Calculated properties

[r²SCAN+D3(BJ)+SOC] Sn₂AuZr₆ (P31m, No. 157), neutral native Sn interstitial, 27-atom supercell, elemental reference states (remark: doubtful: it includes the strain energy of another functional's geometry): defect formation energy = 1.8 eV
[r²SCAN+D3(BJ)] Ge₃As₂P (C2/m, No. 12), neutral O at an interstitial site, 36-atom supercell, elemental reference states: defect formation energy = -2.0 eV
[GGA-PBEsol] BaLa2FeS5 (I4/mcm), neutral Ba vacancy, 36-atom cell, from the pure elements (remark: doubtful: it relaxed to a cell whose proportions differ from the given one's by over 8%): defect formation energy = 5.4 eV
[rev-vdW-DF2] Al₂Pt₉Mg (P4/mmm, No. 123), neutral Pt monovacancy (site 1 of 4), 48-atom supercell, elemental reference states (remark: doubtful: it includes the strain energy of another functional's geometry): defect formation energy = 1.9 eV
[GGA-PBEsol] ordered GaP₀.₂₅As₀.₇₅ (P-4m2, No. 115), neutral P monovacancy, 32-atom supercell, elemental reference states: defect formation energy = 3.1 eV
[LDA] TaSn3S8 (P-3m1), neutral Ta-on-Sn antisite (site 1 of 2), 36-atom cell, from the pure elements (remark: doubtful: it includes the strain energy of another functional's geometry): defect formation energy = -1.8 eV
[rSCAN] MgRh2Si (P4/mmm), neutral Rh-on-Si antisite, 32-atom cell, from the pure elements (remark: doubtful: it includes the strain energy of another functional's geometry): defect formation energy = 2.3 eV
[r²SCAN+SOC] CuBa₂GeSi₂ (Fmmm, No. 69), neutral Si monovacancy, 24-atom supercell, elemental reference states (remark: doubtful: it includes the strain energy of another functional's geometry): defect formation energy = 1.9 eV
[LDA] Pt₂Sn₂S₇Te (Cm, No. 8), neutral S monovacancy (site 5 of 5), 24-atom supercell, elemental reference states (remark: doubtful: it includes the strain energy of another functional's geometry): defect formation energy = 2.3 eV
[GGA-PBEsol] NbW2S5Te, neutral S vacancy (site 4 of 5) in a sheet, 27-atom cell, from the pure elements: defect formation energy = 3.1 eV
[optB88-vdW] La₈Si₅As (I-4, No. 82), neutral Si monovacancy (site 1 of 2), 28-atom supercell, elemental reference states (remark: doubtful: it includes the strain energy of another functional's geometry): defect formation energy = 2.3 eV
[r²SCAN+D4] ordered In₀.₅Ga₀.₅N (Amm2, No. 38), neutral N monovacancy (site 4 of 5), 32-atom supercell, elemental reference states: defect formation energy = 3.3 eV
[BLYP] Mg2Ge3O8 (P63mc), neutral Mg vacancy (6-fold site), 26-atom cell, from the pure elements (remark: doubtful: it includes the strain energy of another functional's geometry): defect formation energy = 9.5 eV
[rSCAN] V2Ru3Ir3 (P-6m2), neutral V-on-Ru antisite, 24-atom cell, from the pure elements (remark: doubtful: it includes the strain energy of another functional's geometry): defect formation energy = -0.8 eV
[r²SCAN] AgSrO₂ (P4/mmm, No. 123), neutral Sr monovacancy, 32-atom supercell, elemental reference states: defect formation energy = 7.4 eV
[r²SCAN] Zn₃CuAgLa (P-6m2, No. 187), neutral He at an interstitial site, 36-atom supercell, elemental reference states: defect formation energy = 1.2 eV